Calculated properties

wurtzite AlN (P63mc), Mg_{Al}–V_{Al} center, charge -1, spin 3/2, about Cs symmetry, nucleus: Al with 4 N at 1.83 to 1.90 Å, 3.88 Å from the atom with the most spin, mean of 2 alike by HSE06 (remark: the isotropic part lacks core polarization) => smallest-magnitude principal value of the ²⁷Al hyperfine tensor -6.65 MHz, ²⁷Al principal hyperfine constant A_ii (middle in magnitude) -7.80 MHz, largest-magnitude principal value of the ²⁷Al hyperfine tensor -7.98 MHz
alpha-Al2O3, Cl_{O}–Si_{Al} center, charge -1, spin 1/2, about C1 symmetry, nucleus: Al with 6 O at 1.87 to 2.21 Å, 2.48 Å from the atom with the most spin by HSE06 (remark: the isotropic part lacks core polarization) => smallest-magnitude principal value of the ²⁷Al hyperfine tensor 90.6 MHz, ²⁷Al principal hyperfine constant A_ii (middle in magnitude) 90.7 MHz, largest-magnitude principal value of the ²⁷Al hyperfine tensor 108 MHz